{"compound": "cubic Ta", "space_group": "No. 229", "system": "Ta-site Mn impurity at the edge dislocation (b = 1/2⟨111⟩), Burgers vector 1/2⟨111⟩, line along ⟨112⟩, glide plane (110), one defect per 8.0 Å of line", "method": "r²SCAN on PBEsol geometries", "remark": "this method missed its lab check", "defect–dislocation binding energy, positive for attraction [eV]": 0.71}
{"compound": "cubic Si", "space_group": "No. 227", "system": "Sb replacing Si at a full screw dislocation, Burgers vector 1/2⟨110⟩, line along ⟨110⟩, core structure: glide set, reconstructed with a double period, one defect per 15.4 Å of line", "method": "dielectric-dependent r²SCAN hybrid on r²SCAN geometries", "remark": "the same calculation in r2SCAN missed its lab check", "defect–dislocation binding energy for q = +1, positive for attraction [eV]": 0.27}
{"compound": "Rh", "space_group": "Fm-3m", "system": "Au on Rh's site at the 1/2⟨110⟩ 60° dislocation, Burgers vector 1/2⟨110⟩, line along ⟨110⟩, glide plane (111), one defect per 8.0 Å of line", "method": "RPBE on PBEsol geometries", "remark": "the same calculation in r2SCAN missed its lab check in other metals", "defect–dislocation binding energy, positive for attraction [eV]": 0.43}
{"compound": "Cu", "space_group": "Fm-3m", "system": "Re on Cu's site at the 1/2⟨110⟩ edge dislocation, Burgers vector 1/2⟨110⟩, line along ⟨112⟩, glide plane (111), one defect per 8.7 Å of line", "method": "RPBE on PBEsol geometries", "remark": "the same calculation in r2SCAN missed its lab check", "defect–dislocation binding energy, positive for attraction [eV]": 0.02}
{"compound": "cubic Ge", "space_group": "No. 227", "system": "Ge vacancy at the 90° Shockley partial dislocation, Burgers vector 1/6⟨112⟩, line along ⟨110⟩, glide plane (111), core structure: glide set, with the double-period reconstruction, one defect per 16.1 Å of line", "method": "r2SCAN", "remark": "this method missed its lab check in Si", "defect–dislocation binding energy at E_F = E_V + 0.02 eV, positive for attraction [eV]": 1.47, "defect–dislocation binding energy at E_F = E_V + 0.24 eV, positive for attraction [eV]": 1.40}
{"compound": "hexagonal SiC", "space_group": "No. 186", "system": "P_Si at the Si core of the basal-plane 30° Shockley partial dislocation, 4H polytype, Burgers vector 1/3⟨1-100⟩, line along ⟨11-20⟩, glide plane (0001), core structure: glide set, with its core atoms paired along the line, one defect per 12.3 Å of line", "method": "HSE06 on r²SCAN geometries", "remark": "the same calculation in r2SCAN missed its lab check in Si", "defect–dislocation binding energy at E_F = E_V + 0.72 eV, positive for attraction [eV]": 0.73, "defect–dislocation binding energy at E_F = E_V + 2.96 eV, positive for attraction [eV]": 0.73}
{"compound": "cubic GaAs", "space_group": "No. 216", "system": "sulfur on the arsenic sublattice at the As core of an undissociated 60° perfect dislocation, Burgers vector 1/2⟨110⟩, line along ⟨110⟩, glide plane (111), core structure: glide set, with a 5/7 ring and a single period, one defect per 16.0 Å of line", "method": "HSE06 on r²SCAN geometries", "remark": "the same calculation in r2SCAN missed its lab check in Si; includes the potential of a charged line, which depends on the cell", "defect–dislocation binding energy for q = +1, positive for attraction [eV]": 0.61}
{"compound": "hexagonal GaN", "space_group": "No. 186", "system": "Mn_Ga at an a-type edge threading dislocation, Burgers vector 1/3⟨11-20⟩, line along [0001], glide plane (1-100), core structure: 5/7 ring, one defect per 10.4 Å of line", "method": "HSE06 on r²SCAN geometries", "remark": "the same calculation in r2SCAN missed its lab check in Si", "defect–dislocation binding energy at E_F = E_V + 1.6 eV, positive for attraction [eV]": 1.20, "defect–dislocation binding energy at E_F = E_V + 2.8 eV, positive for attraction [eV]": 0.94}
{"compound": "cubic Ir", "space_group": "No. 225", "system": "Ir-site Zn impurity at the edge dislocation (b = 1/2⟨110⟩), Burgers vector 1/2⟨110⟩, line along ⟨112⟩, glide plane (111), one defect per 9.4 Å of line", "method": "PBEsol", "remark": "the same calculation in r2SCAN missed its lab check in other metals", "defect–dislocation binding energy, positive for attraction [eV]": 0.57}
{"compound": "cubic Al", "space_group": "No. 225", "system": "Al-site Mo impurity at the edge dislocation (b = 1/2⟨110⟩), Burgers vector 1/2⟨110⟩, line along ⟨112⟩, glide plane (111), one defect per 9.8 Å of line", "method": "r²SCAN on PBEsol geometries", "remark": "this method missed its lab check; only the best place tried, as it's hardly bound or is repelled", "defect–dislocation binding energy, positive for attraction [eV]": -0.07}
{"compound": "Mo", "space_group": "Im-3m", "system": "Sc on Mo's site at the 1/2⟨111⟩ 71° mixed dislocation, Burgers vector 1/2⟨111⟩, line along ⟨111⟩, glide plane (110), one defect per 8.1 Å of line", "method": "RPBE on PBEsol geometries", "remark": "the same calculation in r2SCAN missed its lab check in other metals", "defect–dislocation binding energy, positive for attraction [eV]": 0.68}
{"compound": "Nb", "space_group": "Im-3m", "system": "interstitial F at the 1/2⟨111⟩ screw dislocation, Burgers vector 1/2⟨111⟩, line along ⟨111⟩, one defect per 8.5 Å of line", "method": "RPBE on PBEsol geometries", "remark": "the same calculation in r2SCAN missed its lab check in other metals", "defect–dislocation binding energy, positive for attraction [eV]": 0.10}
{"compound": "cubic Pt", "space_group": "No. 225", "system": "Pt-site Ti impurity at the 60° dislocation (b = 1/2⟨110⟩), Burgers vector 1/2⟨110⟩, line along ⟨110⟩, glide plane (111), one defect per 8.3 Å of line", "method": "r²SCAN on PBEsol geometries", "remark": "this method missed its lab check in other metals; only the best place tried, as it's hardly bound or is repelled", "defect–dislocation binding energy, positive for attraction [eV]": -0.03}
{"compound": "cubic W", "space_group": "No. 229", "system": "substitutional Sc on the W site at the 1/2⟨111⟩ screw dislocation, Burgers vector 1/2⟨111⟩, line along ⟨111⟩, one defect per 8.2 Å of line", "method": "PBEsol", "remark": "the same calculation in r2SCAN missed its lab check", "defect–dislocation binding energy, positive for attraction [eV]": 0.15}
{"compound": "cubic Ni", "space_group": "No. 225", "system": "Ni-site Cr impurity at the edge dislocation (b = 1/2⟨110⟩), Burgers vector 1/2⟨110⟩, line along ⟨112⟩, glide plane (111), one defect per 8.7 Å of line", "method": "r²SCAN on RPBE geometries", "remark": "this method missed its lab check; the guest's moment changes sign between sites or methods", "defect–dislocation binding energy, positive for attraction [eV]": 0.23}
{"compound": "cubic InP", "space_group": "No. 216", "system": "Si substituting for In at the P core of a 90° Shockley partial, Burgers vector 1/6⟨112⟩, line along ⟨110⟩, glide plane (111), core structure: glide set, with the double-period reconstruction, one defect per 16.7 Å of line", "method": "r2SCAN", "remark": "this method missed its lab check in Si; includes the potential of a charged line, which depends on the cell", "defect–dislocation binding energy at E_F = E_V + 0.49 eV, positive for attraction [eV]": 0.27, "defect–dislocation binding energy at E_F = E_V + 1.03 eV, positive for attraction [eV]": 0.82}
{"compound": "hexagonal Ru", "space_group": "No. 194", "system": "Zn_Ru at a basal <a>-type edge dislocation, Burgers vector 1/3⟨11-20⟩, line along ⟨1-100⟩, glide plane (0001), one defect per 9.3 Å of line", "method": "PBEsol", "remark": "the same calculation in r2SCAN missed its lab check in other metals", "defect–dislocation binding energy, positive for attraction [eV]": 1.09}
{"compound": "hexagonal AlN", "space_group": "No. 186", "system": "Si_Al at a c-type screw threading dislocation, Burgers vector [0001], line along [0001], lowest core structure found, one defect per 10.0 Å of line", "method": "r2SCAN", "remark": "this method missed its lab check in Si", "defect–dislocation binding energy at E_F = E_V + 1.18 eV, positive for attraction [eV]": 0.73, "defect–dislocation binding energy at E_F = E_V + 3.33 eV, positive for attraction [eV]": 1.94}